Calculations on an isolated pair of neutral Ca and Fe atoms (lowest electronic state found, relative to the separate atoms) with scalar-relativistic r2SCAN (remark: not checked against measurements) yield an interaction energy at a separation of 1.8 Å of 0.449 eV, an interaction energy at a separation of 2 Å of -0.076 eV and an interaction energy at a separation of 2.2 Å of -0.514 eV.
Calculations on dissociative electron attachment to gas-phase PO2Cl yielding POCl⁻ + O with CCSD(T)//ωB97X-D3(BJ) (remark: not checked against measurements) yield a 0 K thermochemical limit for the reaction of 3.54 eV.
Calculations on interstitial N in 4H-SiC [P63mc] (net spin 1 μB at charge +2 and 0 μB at charge +1) with DD-r2SCAN yield a (+2/+1) defect level above the top of the valence band of 0.25 eV and a (+2/+1) defect level below the bottom of the conduction band of 3.25 eV.
With rev-vdW-DF2, we obtain for the elementary step AlH3Br* + * → AlH2Br* + H* on Al3Ta(110) with Al termination (remark: this method missed its lab check) an E_a from the adsorbed reactant of 0.23 eV.
Calculations on the gas-phase dissociation AlBr3(SMe2)⁺ → AlBr3⁺ + Me2S with ωB97M-V//ωB97X-D3(BJ) (remark: not checked against measurements) yield a dissociation energy at 0 K of 2.29 eV.
With CCSD(T)//ωB97X-D3(BJ), we obtain for the gas-phase DEA channel Fe(CO)(NO) + e⁻ → Fe(CO)⁻ + NO (remark: not checked against measurements; some of this molecule's thresholds have a large triples correction) a 0 K thermochemical limit for the reaction of 1.11 eV.
Calculations on an In atom (neighbours O at 2.06, 2.15, 2.18, 2.20 and 2.23 Å; nearest metal Zn at 2.95 Å; 3.83 Å from the defect) at interstitial H (charge +1; as a hydroxyl; nearest metals Zn at 2.3 Å, In at 2.6 Å, In at 2.7 Å, In at 2.8 Å and In at 2.9 Å) in amorphous In-Ga-Zn oxide (In:Ga:Zn = 5:1:3) with HSE06 ΔSCF on r2SCAN geometries (remark: not checked against measurements; a learned potential made the glass; without the cell's charged background, about 0.2 eV higher per unit of positive charge) yield a ΔBE(In 3d) relative to the In mean in the defect-free film of -0.15 eV.
Calculations on Pca21-phase HfO2 with aluminum on 6.25% of its cation sites, 1.56% of its O sites vacant to compensate and a further 1.56% vacant without compensation (0 GPa, Hf30Al2O62 quasirandom supercell, single configuration) with PBEsol (remark: not checked against measurements) yield a lattice parameter a of 5.209 Å, a cell length b of 4.992 Å and a cell parameter c of 5.019 Å.